Simulation summary

An O atom (bonded to 4 Zn; 3.96 Å from the defect) at interstitial H (charge +1; as a hydroxyl; nearest metals Zn at 2.2 Å, Zn at 2.3 Å, Zn at 2.4 Å, Zn at 2.5 Å and Zn at 2.6 Å) in amorphous In-Zn-O with In:Zn = 1:5 was studied in LAK on r2SCAN geometries (remark: such values missed their lab check; a learned potential made the glass), where its C_Q(¹⁷O) equals -1.35 MHz. Within LAK on r2SCAN geometries, an O atom (bonded to 3 Ga; 3.87 Å from the defect) at an O vacancy (charge +2; the missing O was bonded to 4 Ga; nearest metals Ga at 2.0 Å, Ga at 2.1 Å, Ga at 2.3 Å, Ga at 2.4 Å and Ga at 3.6 Å) in amorphous Ga-Zn oxide (Ga:Zn = 5:1) (remark: such values missed their lab check; a learned potential made the glass) is found to have a C_Q(¹⁷O) of 5.44 MHz. Within LAK on r2SCAN geometries, an O atom (bonded to 3 Ga; 2.32 Å from the defect) at an O vacancy (charge +2; the missing O was bonded to 4 Ga; nearest metals Ga at 2.0 Å, Ga at 2.1 Å, Ga at 2.5 Å, Ga at 2.7 Å and Ga at 3.1 Å) in Ga2O3 (amorphous) (remark: such values missed their lab check; a learned potential made the glass) is found to have a C_Q(¹⁷O) of 3.52 MHz. An O atom (bonded to 4 Zn; 3.05 Å from the defect) at interstitial H (charge -1; as a hydroxyl; nearest metals Ga at 2.3 Å, Zn at 2.3 Å, Zn at 2.6 Å, Zn at 2.7 Å and Zn at 2.8 Å) in In-Ga-Zn oxide (amorphous, 1:3:6 metal atomic ratio) was studied in HSE06 on r2SCAN geometries (remark: such values missed their lab check; a learned potential made the glass; metals trap two of the electrons, and in HSE06 such forms are almost never as stable as charge +1), where its C_Q(¹⁷O) equals -2.16 MHz. Within LAK on r2SCAN geometries, an O atom (bonded to 1 Ga and 3 Zn at 1.84 to 2.04 Å) in amorphous Ga-Zn-O with Ga:Zn = 1:5 (pristine, quenched model 5) (remark: such values missed their lab check; a learned potential made the glass) is found to have a C_Q(¹⁷O) of 2.91 MHz. An O atom (bonded to 2 Ga and 2 Zn; to 1 In, 1 Ga and 2 Zn without the defect; 2.58 Å from the defect) at an O vacancy holding one H (charge +1; as H on metal; the missing O was bonded to 2 Ga and 1 Zn; nearest metals Ga at 1.7 Å, Zn at 2.1 Å, Ga at 2.8 Å, Zn at 2.9 Å and In at 3.4 Å) in amorphous In-Ga-Zn oxide (In:Ga:Zn = 2:1:2) was studied in DFT (r2SCAN) (remark: such values missed their lab check; a learned potential made the glass; includes a lasting rearrangement of the glass), where its C_Q(¹⁷O) equals 3.47 MHz and its η (EFG) equals 0.44. An O atom (bonded to 2 Ga and 1 Zn; to 1 Ga and 2 Zn without the defect; 1.83 Å from the defect) at an O vacancy holding one H (charge -1; as H on metal; the missing O was bonded to 2 Ga and 1 Zn; nearest metals Zn at 1.8 Å, Ga at 1.8 Å, Ga at 2.4 Å, Ga at 3.0 Å and Ga at 3.2 Å) in amorphous Ga-Zn-O with Ga:Zn = 2:1 was studied in LAK on r2SCAN geometries (remark: such values missed their lab check; a learned potential made the glass; it may ionize in a larger cell; metals trap two of the electrons), where its C_Q(¹⁷O) equals 3.06 MHz. Within DFT (r2SCAN), an O atom (bonded to 3 In; 2.97 Å from the defect) at an O vacancy holding one H (charge -1; as H on metal; the missing O was bonded to 2 In and 2 Zn; nearest metals Zn at 2.1 Å, Zn at 2.2 Å, In at 2.5 Å, In at 2.5 Å and In at 3.2 Å) in amorphous In-Zn-O with In:Zn = 2:1 (remark: such values missed their lab check; a learned potential made the glass; the structure isn't a minimum in HSE06; it may ionize in a larger cell; metals trap two of the electrons, and in HSE06 such forms are almost never as stable as charge +1; includes a lasting rearrangement of the glass) is found to have a C_Q(¹⁷O) of 5.25 MHz and a η (EFG) of 0.53. An O atom (bonded to 2 Ga and 1 Zn; 2.86 Å from the defect) at interstitial H (charge -1; as H on metal; nearest metals Zn at 1.7 Å, Zn at 1.8 Å, Ga at 3.0 Å, Ga at 3.1 Å and Ga at 3.1 Å) in amorphous Ga-Zn-O with Ga:Zn = 1:1 was studied in DFT (r2SCAN) (remark: such values missed their lab check; a learned potential made the glass; usually not the lowest form at this charge), where its C_Q(¹⁷O) equals 5.46 MHz and its η (EFG) equals 0.51. Within DFT (r2SCAN), an O atom (neighbours Ga at 1.81 Å (which has 4 O), Ga at 1.85 Å (4 O), In at 2.18 Å (5 O); 3.27 Å from the defect) at an O vacancy holding one H (charge +1; as H on metal; the missing O was bonded to 1 In and 2 Ga; nearest metals Ga at 1.6 Å, In at 2.3 Å, Ga at 2.7 Å, Ga at 2.9 Å and Ga at 3.2 Å) in amorphous In-Ga-O with In:Ga = 1:5 (remark: such values missed their lab check; a learned potential made the glass; includes a lasting rearrangement of the glass) is found to have a C_Q(¹⁷O) of 6.04 MHz and a η (EFG) of 0.36. An O atom (bonded to 3 In and 1 Zn; 3.04 Å from the defect) at an O vacancy holding two H (charge +2; as one H on metal and a hydroxyl; the missing O was bonded to 2 In and 1 Zn; nearest metals Zn at 1.9 Å, In at 2.3 Å, In at 2.5 Å, Zn at 2.7 Å and In at 3.4 Å) in amorphous In-Zn-O with In:Zn = 5:1 was studied in HSE06 on r2SCAN geometries (remark: such values missed their lab check; a learned potential made the glass), where its C_Q(¹⁷O) equals 3.01 MHz. Within LAK on r2SCAN geometries, an O atom (bonded to 1 In, 2 Ga and 1 Zn at 1.99 to 2.09 Å) in In-Ga-Zn oxide (amorphous, 3:2:1 metal atomic ratio) (pristine, quenched model 8) (remark: such values missed their lab check; a learned potential made the glass) is found to have a C_Q(¹⁷O) of -2.07 MHz. Within DFT (r2SCAN), an O atom (of a hydroxyl; neighbours Zn at 1.88 Å (which has 4 O), In at 2.13 Å (5 O); H at 1.016 Å; 1.02 Å from the defect) at interstitial H (charge +1; as a hydroxyl; nearest metals Zn at 2.3 Å, In at 2.7 Å, Zn at 2.8 Å, In at 2.9 Å and Zn at 3.0 Å) in amorphous In-Zn-O with In:Zn = 1:2 (remark: such values missed their lab check; a learned potential made the glass; includes a lasting rearrangement of the glass; the sign means little, as η is near 1) is found to have a C_Q(¹⁷O) of -4.14 MHz and a η (EFG) of 0.91. Within LAK on r2SCAN geometries, an O atom (bonded to 2 Ga and 1 Zn; 2.48 Å from the defect) at an O vacancy holding two H (charge 0; as two H on metals; the missing O was bonded to 2 In, 1 Ga and 1 Zn; nearest metals Zn at 2.1 Å, In at 2.2 Å, Ga at 2.3 Å, In at 2.4 Å and In at 3.3 Å) in In-Ga-Zn oxide (amorphous, 1:2:1 metal atomic ratio) (remark: such values missed their lab check; a learned potential made the glass) is found to have a C_Q(¹⁷O) of 3.79 MHz. An O atom (bonded to 4 In; 2.91 Å from the defect) at an O vacancy with one H 3.9 Å away (charge +1; as H on metal; the missing O was bonded to 1 In and 3 Zn; the metals nearest to the vacant site are Zn at 2.0 Å, Zn at 2.1 Å, Zn at 2.4 Å, In at 2.5 Å and In at 3.0 Å) in In-Ga-Zn oxide (amorphous, 3:1:1 metal atomic ratio) was studied in LAK on r2SCAN geometries (remark: such values missed their lab check; a learned potential made the glass), where its C_Q(¹⁷O) equals 2.97 MHz. Within DFT (r2SCAN), an O atom (bonded to 2 In and 1 Ga; 3.05 Å from the defect) at interstitial H (charge -1; as a hydroxyl; nearest metals Ga at 2.5 Å, Ga at 2.6 Å, In at 2.9 Å, In at 3.1 Å and Ga at 3.3 Å) in amorphous In-Ga oxide (In:Ga = 1:2) (remark: such values missed their lab check; a learned potential made the glass; it may ionize in a larger cell; metals trap two of the electrons, and in HSE06 such forms are almost never as stable as charge +1) is found to have a C_Q(¹⁷O) of -4.43 MHz and a η (EFG) of 0.79.